{"formula": "tetragonal Zr2Rh", "sg": "I4/mmm, tetragonal", "xc": "r²SCAN", "number of electrons in occupied 4d states per Zr atom": 3.0, "normalized first moment of the occupied Zr 4d projected density of states about EF [eV]": -1.86, "number of electrons in occupied 4d states per Rh atom": 8.3, "normalized first moment of the occupied Rh 4d projected density of states about EF [eV]": -3.03}
{"formula": "tetragonal La2ZrN2S2", "sg": "I4/mmm, tetragonal", "xc": "r²SCAN", "number of electrons in occupied 5d states per La atom": 1.3, "band center ε_5d − E_VBM of occupied La states [eV]": -3.01, "number of electrons in occupied 4f states per La atom": 0.2, "band center ε_4f − E_VBM of occupied La states [eV]": -2.02, "number of electrons in occupied 4d states per Zr atom": 2.0, "band center ε_4d − E_VBM of occupied Zr states [eV]": -3.31}
{"formula": "KMnUS3", "sg": "Cmcm", "xc": "r²SCAN", "number of electrons in occupied 3p states per K atom": 6.0, "normalized first moment of the occupied K 3p projected density of states about EF [eV]": -15.04, "number of electrons in occupied 3d states per Mn atom": 5.4, "normalized first moment of the occupied Mn 3d projected density of states about EF [eV]": -3.45, "number of electrons in occupied 6d states per U atom": 2.3, "number of electrons in occupied 5f states per U atom": 3.0}
{"formula": "hexagonal Nb6FeGa2", "sg": "P-62m, hexagonal", "xc": "r²SCAN", "number of electrons in occupied 4p states per Ga atom": 2.3, "normalized first moment of the occupied Ga 4p projected density of states about EF [eV]": -2.52}
{"formula": "potassium nitrate phase IV", "sg": "Pnma, orthorhombic", "xc": "r²SCAN", "number of electrons in occupied 3p states per K atom": 6.0, "band center ε_3p − E_VBM of occupied K states [eV]": -11.41, "number of electrons in occupied 2p states per N atom": 1.8, "band center ε_2p − E_VBM of occupied N states [eV]": -7.61, "number of electrons in occupied 2p states per O atom": 4.5, "band center ε_2p − E_VBM of occupied O states [eV]": -2.97}
{"formula": "trigonal RbCaLaCl6", "sg": "P-31c, trigonal", "xc": "r2SCAN+rVV10", "number of electrons in occupied 4p states per Rb atom": 6.0, "band center ε_4p − E_VBM of occupied Rb states [eV]": -7.89, "number of electrons in occupied 5d states per La atom": 1.5, "number of electrons in occupied 4f states per La atom": 0.2, "band center ε_4f − E_VBM of occupied La states [eV]": -0.43, "number of electrons in occupied 3p states per Cl atom": 5.6}
{"formula": "monoclinic C10H12F2O2S", "sg": "P2_1, monoclinic", "xc": "r2SCAN+rVV10", "number of electrons in occupied 2p states per C atom": 2.8, "band center ε_2p − E_VBM of occupied C states [eV]": -4.86, "number of electrons in occupied 1s states per H atom": 0.7, "band center ε_1s − E_VBM of occupied H states [eV]": -5.43, "number of electrons in occupied 2p states per O atom": 4.8, "band center ε_2p − E_VBM of occupied O states [eV]": -3.28}
{"formula": "cubic Na2HgI4", "sg": "Fd-3m, cubic", "xc": "r2SCAN+rVV10", "number of electrons in occupied 5d states per Hg atom": 10, "band center ε_5d − E_VBM of occupied Hg states [eV]": -5.94, "number of electrons in occupied 5p states per I atom": 5.6, "band center ε_5p − E_VBM of occupied I states [eV]": -1.12}
{"formula": "ZnScCrO4", "sg": "Imma", "xc": "r2SCAN+U", "number of electrons in occupied 3d states per Zn atom": 9.9, "band center ε_3d − E_VBM of occupied Zn states [eV]": -5.00, "number of electrons in occupied 3d states per Sc atom": 1.2, "band center ε_3d − E_VBM of occupied Sc states [eV]": -3.53, "number of electrons in occupied 3d states per Cr atom": 4.1, "band center ε_3d − E_VBM of occupied Cr states [eV]": -2.04}
{"formula": "PdCu5Ge2", "sg": "Pbam", "xc": "r²SCAN", "number of electrons in occupied 4p states per Ge atom": 3.2, "normalized first moment of the occupied Ge 4p projected density of states about EF [eV]": -4.27}
{"formula": "tetragonal CeCu2Si2", "sg": "I4/mmm, tetragonal", "xc": "r²SCAN", "number of electrons in occupied 5d states per Ce atom": 2.5, "normalized first moment of the occupied Ce 5d projected density of states about EF [eV]": -2.94, "number of electrons in occupied 4f states per Ce atom": 1.1, "normalized first moment of the occupied Ce 4f projected density of states about EF [eV]": -0.47, "number of electrons in occupied 3d states per Cu atom": 9.7, "normalized first moment of the occupied Cu 3d projected density of states about EF [eV]": -3.73}
{"formula": "orthorhombic AgMnCrS4", "sg": "Imma, orthorhombic", "xc": "r²SCAN", "number of electrons in occupied 3p states per S atom": 4.7, "normalized first moment of the occupied S 3p projected density of states about EF [eV]": -3.50}
{"formula": "ScPtP", "sg": "P-6m2", "xc": "r²SCAN", "number of electrons in occupied 3d states per Sc atom": 1.8, "normalized first moment of the occupied Sc 3d projected density of states about EF [eV]": -2.60, "number of electrons in occupied 5d states per Pt atom": 8.9, "normalized first moment of the occupied Pt 5d projected density of states about EF [eV]": -4.27, "number of electrons in occupied 3p states per P atom": 3.9, "normalized first moment of the occupied P 3p projected density of states about EF [eV]": -4.42}
{"formula": "Mn4Rh2As3", "sg": "Amm2", "xc": "r²SCAN", "number of electrons in occupied 4p states per As atom": 4.0, "normalized first moment of the occupied As 4p projected density of states about EF [eV]": -4.72}
{"formula": "orthorhombic Y6NiRh", "sg": "Pmc2_1, orthorhombic", "xc": "r²SCAN", "number of electrons in occupied 4d states per Y atom": 2.0, "normalized first moment of the occupied Y 4d projected density of states about EF [eV]": -1.40, "number of electrons in occupied 3d states per Ni atom": 8.9, "normalized first moment of the occupied Ni 3d projected density of states about EF [eV]": -2.02, "number of electrons in occupied 4d states per Rh atom": 8.4, "normalized first moment of the occupied Rh 4d projected density of states about EF [eV]": -2.68}
{"formula": "tetragonal Sr2Ag3In4Sn", "sg": "P-4m2, tetragonal", "xc": "r²SCAN", "number of electrons in occupied 4d states per Ag atom": 9.8, "normalized first moment of the occupied Ag 4d projected density of states about EF [eV]": -5.07, "number of electrons in occupied 5s states per In atom": 1.4, "normalized first moment of the occupied In 5s projected density of states about EF [eV]": -5.49, "number of electrons in occupied 5p states per In atom": 2.5, "normalized first moment of the occupied In 5p projected density of states about EF [eV]": -2.42}